DFT results

Task: estimate the r²SCAN result for the (0001) surface of rhombohedral B4C [R-3m] (ending in half a plane of C over 3 B).
Answer: calculated surface band gap 0.00 eV

Q: What does r²SCAN give for the (0 1 0) surface of P2O5 (phosphorus pentoxide) [Fdd2] (a half layer of O termination above O and P)?
A: The calculated surface band gap is 4.58 eV.

Task: estimate the r2SCAN+U result for the (0 1 0) Sr2Mn2O5 surface [Pbam] (O termination above Sr).
Answer: calculated surface band gap 1.97 eV

Q: What does r²SCAN give for the (1 0 0) ordered Hf0.5Ti0.5O2 surface [Cmmm] (O termination above HfTiO2)?
A: The calculated surface band gap is 2.54 eV.

Q: What does r²SCAN give for the (10-10) Sc2(HPO3)3 surface [P63/m] (H termination above P)?
A: The calculated surface band gap is 4.12 eV.

Q: What does r²SCAN give for the (0 0 1) surface of Ca2Al2SiO7 (C2AS) [P21] (O termination above CaSiO)?
A: The calculated surface band gap is 4.38 eV.

Q: What does r2SCAN+U give for the (1 1 0) NiSb2F8 surface [C2/c] (2 F termination above Sb)?
A: The calculated surface band gap is 4.65 eV.

Task: estimate the r²SCAN result for the (0 0 1) beta-GaAlO3 surface (O termination above Al).
Answer: calculated surface band gap 2.55 eV

Task: estimate the r2SCAN+U result for the (0 0 1) NiGeO3 surface [Pmma] (O termination above Ge and 2 O).
Answer: calculated surface band gap 1.62 eV

Q: What does r2SCAN+rVV10 give for the (1 0 0) GeSiS3 surface [P21/c] (S termination above Si)?
A: The calculated surface band gap is 2.33 eV.

Task: estimate the r²SCAN result for the (100) surface of Ti3Sn7O20 [Cmmm] (ending in 5 O over Ti3Sn7O10).
Answer: calculated surface band gap 1.51 eV

Task: estimate the r²SCAN result for the (1 1 -2) KGaCr2O8 surface [C2/m] (O termination above O and 2 O).
Answer: calculated surface band gap 2.27 eV

Task: estimate the r²SCAN result for the (100) surface of Na2UTe2O10 [C2/m] (ending in Na over O).
Answer: calculated surface band gap 2.41 eV

Task: estimate the r2SCAN+rVV10 result for the (0 0 1) BaCu2Te2 surface [Pnma] (CuTe termination above Cu).
Answer: calculated surface band gap 0.74 eV

Q: What does r2SCAN+U give for the (10-1) surface of Sr2FeUO6 [P21/c] (ending in O over O)?
A: The calculated surface band gap is 0.89 eV.

Q: What does r²SCAN give for the (1 0 3) BaCu2S2 surface [I4/mmm] (Cu termination above S)?
A: The calculated surface band gap is 0.35 eV.

Q: What does r²SCAN give for the (0 0 1) K2MoO3S surface [C2/m] (S termination above O)?
A: The calculated surface band gap is 3.25 eV.

Task: estimate the r²SCAN result for the (100) surface of KMnO4 [Pnma] (ending in O over Mn, 2 O and KO).
Answer: calculated surface band gap 1.70 eV

Q: What does r2SCAN+rVV10 give for the (11-20) LiClO4·3H2O surface [P63mc] (a half layer of H termination above a half layer of H and O)?
A: The calculated surface band gap is 5.88 eV.

Task: estimate the r²SCAN result for the (1 0 0) CsSbClF3 surface [I-42m] (2 F termination above Sb2Cl, a half layer of F, a half layer of F and Cs4Cl2).
Answer: calculated surface band gap 3.90 eV

Task: estimate the r2SCAN+U result for the (0 1 0) surface of FeNbO4 (iron(III) niobate) [C2/m] (a half layer of FeNbO4 termination above FeNbO4).
Answer: calculated surface band gap 2.46 eV

Q: What does r²SCAN give for the (101) surface of FeAs2 [Pnnm] (ending in As over Fe)?
A: The calculated surface band gap is 0.00 eV.

Q: What does r²SCAN give for the (1 3 0) alpha-zinc orthovanadate surface (O (out of ZnO2) termination above O (out of VO), Zn, a half layer of O, V (out of VO), O, ZnO (out of ZnO2) and O)?
A: The calculated surface band gap is 2.79 eV.

Task: estimate the r2SCAN+rVV10 result for the (101) surface of Tm(NO3)3 [P21/c] (ending in O (out of NO3) over O (out of NO), half a plane of O, N (out of NO), TmO, NO2 (out of NO3) and NO2) (remark: 4f levels left out).
Answer: calculated surface band gap 2.86 eV

Task: estimate the r²SCAN result for the (1 0 1) Ca3AlP3 surface [Pnma] (Ca (out of CaP) termination above P (out of CaP) and Ca).
Answer: calculated surface band gap 0.94 eV

Task: estimate the r²SCAN result for the (01-15) ordered Mg0.75Zn0.25O surface [R-3m] (a half layer of Zn termination above O).
Answer: calculated surface band gap 2.91 eV

Q: What does r2SCAN+rVV10 give for the (010) surface of PbC2O4·2H2O [Pnma] (ending in 2 O over CH2)?
A: The calculated surface band gap is 3.15 eV.

Q: What does r2SCAN+rVV10 give for the (1 1 0) K2PdAs2 surface [Cmcm] (K termination above As)?
A: The calculated surface band gap is 0.84 eV.

Q: What does r2SCAN+rVV10 give for the (0 0 1) stannite-type Cu2ZnSiTe4 surface (a half layer of Cu termination above 2 Te)?
A: The calculated surface band gap is 0.50 eV.

Task: estimate the r²SCAN result for the (001) surface of Sm(SeO3)Cl [Pnma] (ending in OCl over Se) (remark: 4f levels left out).
Answer: calculated surface band gap 4.30 eV

Q: What does r²SCAN give for the (0001) ilmenite magnesium metastannate surface (Mg termination above 3 O)?
A: The calculated surface band gap is 3.53 eV.

Q: What does r²SCAN give for the (2 1 0) zinc silicate phase III surface (O termination above Zn and O)?
A: The calculated surface band gap is 3.00 eV.